* Mg2Zn (space group Pnma): r2SCAN DOS at EF 0.36 per eV per atom
* LuAgSi (space group P-62m): r2SCAN R at λ = 450 nm 46 %, R at λ = 550 nm 46 %, R at λ = 633 nm 47 %, R at λ = 650 nm 48 %